First-principles data

Q: What does AM05 give for K2NaNb3O9 [P3m1] (remark: doubtful: it includes the strain energy of another functional's geometry)?
A: The energy of mixing from KNbO3 and NaNbO3 in the R3m structure is 1.628 meV/atom.